Computed values

PBE predicts that SnGeSi₂O₈ (space group P1) (remark: doubtful) has a directional harmonic mean hole mass ⟨1/mh*⟩⁻¹ of 1.997 m_e. LDA gives Ta₂Nb₄C₃(110) (space group C2/m) (t_film = 11.9 Å) a vacuum work function of 3.89 eV. MACE-MPA-0 (machine-learned potential) gives cubic perovskite barium ruthenium trioxide a Voigt–Reuss–Hill shear modulus of 60.94 GPa, an isotropic Young's modulus in the Voigt–Reuss–Hill (VRH) scheme of 162.0 GPa, a second-order elastic constant C11 of 218.3 GPa, a second-order elastic constant C12 of 128.3 GPa, a second-order elastic constant C44 of 74.66 GPa and a Hill-averaged Poisson ratio of 0.329. PBE+D3(BJ) gives a sheet of YBr3 (space group C2/m) (1 layer) (remark: doubtful) a directional harmonic mean hole mass ⟨1/mh*⟩⁻¹ of 1.471 m_e.